{"formula": "Al8PAs5Sb2", "sg": "Pm, no. 6", "case": "neutral V_{Al} center (site 7 of 8), 64-atom simulation cell", "xc": "PBEsol", "remark": "doubtful: the moment doesn't fit the electron count, so bands are partly filled on this k-mesh", "total spin magnetic moment of the cell [μ_B]": 0.503, "largest local spin magnetic moment μ_spin [μ_B]": 0.090}
{"formula": "Ga6CoLa", "sg": "P4/mmm, no. 123", "case": "neutral V_{Ga} center (next to 2 Co and 3 Ga), 32-atom host supercell, chemical potentials taken from the elemental phases", "xc": "PET-OMat-S (machine-learned potential)", "formation energy E_f [eV]": 1.38}